HSE06 hybrid DFT gives a B_C center in beta-SiC (3C polytype, charge 0, spin 1/2, about C1 symmetry, nucleus: C with 4 Si at 1.88 to 1.90 Å, 3.12 Å from the atom with the most spin) an A(¹³C) principal value (smallest in magnitude) of 5.86 MHz, a middle principal component of the carbon-13 HFC tensor (ordered by magnitude) of 6.10 MHz, a principal ¹³C hyperfine coupling constant of largest magnitude of 25.8 MHz and a core-polarization correction to the ¹³C Fermi-contact hyperfine coupling of -7.14 MHz.
HSE06 hybrid DFT predicts that a V_C center in C (Fd-3m) (charge +1, spin 1/2, about C2v symmetry, nucleus: C with 4 C at 1.50 to 1.56 Å, 1.5 Å from the atom with the most spin, mean of 4 alike) has an A(¹³C) principal value (smallest in magnitude) of -13.2 MHz, a middle principal component of the carbon-13 HFC tensor (ordered by magnitude) of -16.3 MHz, a principal ¹³C hyperfine coupling constant of largest magnitude of -17.5 MHz and a core-polarization correction to the ¹³C Fermi-contact hyperfine coupling of 1.73 MHz.
HSE06 hybrid DFT gives a C_i center in wurtzite AlN (P6_3mc) (charge 0, spin 1, about Cs symmetry, nucleus: C with 1 N at 1.31 Å and 3 Al at 1.91 to 2.27 Å, part of the defect and with the most spin) (remark: the ground state is unsure) an A(¹³C) principal value (smallest in magnitude) of 16.1 MHz, a middle principal component of the carbon-13 HFC tensor (ordered by magnitude) of -30.9 MHz, a principal ¹³C hyperfine coupling constant of largest magnitude of 44.8 MHz and a core-polarization correction to the ¹³C Fermi-contact hyperfine coupling of -45.8 MHz.
HSE06 hybrid DFT predicts that a nearest-neighbor C_Si–Mg_Si pair in quartz (SiO2) (P3_221) (charge -1, spin 1/2, about C1 symmetry, nucleus: C with 3 O at 1.21 to 1.32 Å, part of the defect, 2.55 Å from the atom with the most spin) has an A(¹³C) principal value (smallest in magnitude) of -0.97 MHz, a middle principal component of the carbon-13 HFC tensor (ordered by magnitude) of -1.24 MHz, a principal ¹³C hyperfine coupling constant of largest magnitude of 1.67 MHz and a core-polarization correction to the ¹³C Fermi-contact hyperfine coupling of 0.07 MHz.
HSE06 hybrid DFT predicts that a nearest-neighbor C_O–H_i pair in alpha-Al2O3 (charge 0, spin 1/2, about C1 symmetry, nucleus: C with 1 H at 1.09 Å and 4 Al at 1.96 to 2.08 Å, part of the defect and with the most spin) has an A(¹³C) principal value (smallest in magnitude) of -17.2 MHz, a middle principal component of the carbon-13 HFC tensor (ordered by magnitude) of -18.6 MHz, a principal ¹³C hyperfine coupling constant of largest magnitude of 184 MHz and a core-polarization correction to the ¹³C Fermi-contact hyperfine coupling of -74.7 MHz.
HSE06 hybrid DFT predicts that a nearest-neighbor C_O–H_i pair in hafnium zirconium oxide HfZrO4 (Pc) (polar orthorhombic phase, Hf and Zr in alternate (001) planes, charge 0, spin 1/2, on the O site with 2 Hf and 1 Zr at a mean 2.11 Å, about C1 symmetry, nucleus: C with 1 H at 1.10 Å, 2 Hf at 2.15 to 2.29 Å and 1 Zr at 2.30 Å, part of the defect and with the most spin) (remark: this charge is never the stable one) has an A(¹³C) principal value (smallest in magnitude) of -21.4 MHz, a middle principal component of the carbon-13 HFC tensor (ordered by magnitude) of -23.4 MHz, a principal ¹³C hyperfine coupling constant of largest magnitude of 165 MHz and a core-polarization correction to the ¹³C Fermi-contact hyperfine coupling of -70.5 MHz.
HSE06 hybrid DFT predicts that a nearest-neighbor S_Si–C_i pair in c-Si (charge +1, spin 1/2, about Cs symmetry, nucleus: C with 1 S at 1.74 Å and 2 Si at 1.89 Å, part of the defect and with the most spin) has an A(¹³C) principal value (smallest in magnitude) of 20.9 MHz, a middle principal component of the carbon-13 HFC tensor (ordered by magnitude) of 21.5 MHz, a principal ¹³C hyperfine coupling constant of largest magnitude of 180 MHz and a core-polarization correction to the ¹³C Fermi-contact hyperfine coupling of -63.1 MHz.
HSE06 hybrid DFT gives a C_O center in rock-salt MgO (charge +2, spin 1, about C2v symmetry, nucleus: C with 1 O at 1.39 Å and 4 Mg at 2.10 to 2.30 Å, part of the defect and with the most spin) (remark: this charge is never the stable one) an A(¹³C) principal value (smallest in magnitude) of -22.4 MHz, a middle principal component of the carbon-13 HFC tensor (ordered by magnitude) of 85.4 MHz, a principal ¹³C hyperfine coupling constant of largest magnitude of 87.7 MHz and a core-polarization correction to the ¹³C Fermi-contact hyperfine coupling of -79.2 MHz.